Calculated properties

At the PBEsol on HSE06 geometries level, an interstitial Cu atom paired with Hf-site Zr (Cu$_{\mathrm{i}}$–Zr$_{\mathrm{Hf}}$) in monoclinic HfO$_2$ in No. 14 (charge 0, spin 1/2, about C1 symmetry, nucleus: Hf with 7 O at 2.04 to 2.28 Å, 3.45 Å from the atom with the most spin) (remark: this charge is never the stable one) shows a net spin on the atom (in its Voronoi cell) of 0.023 electrons.